DFT results

tetragonal ZrTi2V2N5 (110) [I4/mmm], 8.5 Å film; DFT-PBEsol; work function 2.94 eV
rhombohedral Ba6IrPt (11-20) [R-3], 11.4 Å film; vdW-DF-cx; work function 2.36 eV
hexagonal ScAgSn (11-20) [P-6m2], 7.0 Å film; vdW-DF; work function 3.94 eV
ZrV2Te6, Bi-for-Te substitution (next to 2 V and 1 Zr) in a sheet, 1 in 18; v2-sregTM (remark: doubtful); work function 5.00 eV
rhombohedral Ti2GaN (11-20) [R3m], 5.9 Å film; DFT-HSE06; work function 3.26 eV
TiPt8, (100) surface slab, about 8 Å thick, with Pd for the outermost Pt; DFT (LDA); work function 5.09 eV
Sb4Se3Te3, Sn-for-Sb substitution (site 1 of 4) in a sheet, 25% Sn; DFT (LDA) (remark: doubtful); work function 5.27 eV
cubic lead diselenide (110) [Pa-3], 7.6 Å film; DFT-PBEsol; work function 4.67 eV
tetragonal RuPt5Pd4 (101) [P4/mmm], 10.8 Å film; DFT-r2SCAN; work function 4.99 eV
Ti3AlO [Cmcm], (110) surface, 11.6 Å film; DFT-r2SCAN; work function 3.47 eV
tetragonal GeSiC (110) [I41md], 5.9 Å film; mBEEF; work function 5.31 eV
orthorhombic Sc6Ru5Ge (001) [Immm], 20.2 Å film; r²SCAN+D3(BJ)-ATM+SOC; work function 4.04 eV
tetragonal HfZrGa2 (110) [I41md], 8.1 Å film; TM; work function 4.39 eV
L1₂-ordered Pd3Ag (111), 4.5 Å film; DFT-HSE06; work function 5.02 eV
orthorhombic Sr2Cu (010) [Pnma], 6.4 Å film; DFT-HSE06; work function 2.76 eV
rhombohedral MgNi2Cu3 (0001) [R-3m], 12.5 Å film; DFT (LDA); work function 4.12 eV
Hf6ZnSn2, (10-10) surface slab, about 13 Å thick (on the ordered crystal's own axes), with Pb for the outermost Sn; vdW-DF3-opt2; work function 4.28 eV
rhombohedral TiMoC2 (10-10) [R-3m], 5.3 Å film; DFT-PBEsol; work function 4.21 eV
tetragonal LaTa2Ru3 (110) [P4/mmm], 4.4 Å film; DFT-r2SCAN; work function 3.76 eV
hexagonal TiCu3Al2 (10-10) [P63/mmc], 7.1 Å film; SG4; work function 4.28 eV
rhombohedral GaAlP2 (0001) [R-3m], 12.9 Å film; r²SCAN+D4; work function 4.52 eV
cubic BaCuSi (001) [P213], 13.1 Å film; HISS; work function 2.94 eV
tetragonal La3Cu2Zn (110) [P4/mmm], 10.3 Å film; HISS; work function 2.87 eV
trigonal Pt2In3 (0001) [P-3m1], 16.6 Å film; DFT-r2SCAN (remark: doubtful); work function 4.16 eV
monoclinic Mo2SiGe3 (010) [Cm], 9.8 Å film; DFT-HSE06; work function 4.71 eV
orthorhombic LaY3In2 (110) [Pmc21], 9.3 Å film; DFT-r2SCAN; work function 3.49 eV
rhombohedral NbCo2Ni (0001) [R-3m], 12.3 Å film; DFT-PBEsol; work function 4.98 eV
tetragonal RuRh2Pd (110) [P4/mmm], 7.6 Å film; DFT (LDA); work function 5.38 eV
CuZnBi [F-43m], (110) surface, 6.6 Å film; r²SCAN+SOC; work function 4.33 eV
HT-TiPtGe (001) [Pnma], 11.2 Å film; DFT-HSE06; work function 4.45 eV
W2NiP3 [C2/m], (100) surface, 6.1 Å film; DFT-r2SCAN; work function 4.61 eV
Sc5GeS5, (100) surface slab, about 11 Å thick (on the ordered crystal's own axes), with Y for the outermost Sc; DFT-HSE06; work function 3.03 eV